First-principles data

Sc6RhAs2 (space group P-62m), (10-10) surface, 6.3 Å film
functional: r2SCAN+SOC
remark: doubtful: it includes the strain energy of another functional's geometry
surface formation energy: 0.98 J/m2

ZrRh5Al4, (101) film, about 9 Å thick (on the ordered crystal's own axes), with Mg for the outermost Al
functional: HSE06 hybrid DFT
electronic density of states near the Fermi level (within about 0.2 eV): 0.288 states/eV per atom

HfW3N2 (space group P4mm, #99), F-for-N substitution (next to 4 Hf and 2 W), 1 in 8
functional: vdW-DF
remark: doubtful: it includes the strain energy of another functional's geometry
substitutional energy: 0.86 eV

beta-gallium monoselenide, Be-for-Ga substitution, 6.25% Be
functional: rev-vdW-DF2
remark: doubtful
total spin magnetic moment of the cell: 0.170 Bohr magnetons
largest local magnetic moment (spin contribution): 0.013 Bohr magnetons

RhZn2Al6 (space group P31m), neutral Al vacancy (13-fold site), 27-atom cell, from the pure elements
functional: r2SCAN meta-GGA
defect formation energy: 0.49 eV

Heusler MnRu2Sn, (110) slab, 8.7 Å film
functional: DFT (PBEsol)
remark: not the ground state
WF: 4.56 eV

K2ScRuO6 (space group Fm-3m, #225)
functional: r2SCAN meta-GGA
electronic density of states near the Fermi level (within about 0.4 eV): 0.397 states/eV per atom

SrTeH2F4 (space group P-1, #2)
functional: HSE06 hybrid DFT
remark: doubtful: it includes the strain energy of another functional's geometry
energy relative to the composition-weighted average of SrTeF6 and SrTeH6 in their C2/m forms: 59.97 meV/atom

ordered BiSeI0.75Cl0.25 (space group Pm, #6)
functional: WC
orientationally averaged effective hole mass (harmonic average): 1.046 m0

Au3In4Sb2 (space group Immm, #71)
functional: PET-OMat-S (machine-learned potential)
compression modulus: 55 GPa

ordered W0.5Mo0.5SSe (space group P-6m2, #187), Cr-for-W substitution (next to 6 S), 1 in 6
functional: rVV10
substitutional energy: 0.62 eV

ZnWF6 (space group R-3), neutral Zn vacancy, 32-atom cell
functional: r2SCAN meta-GGA
electronic density of states near the Fermi level (within about 0.4 eV): 0.608 states/eV per atom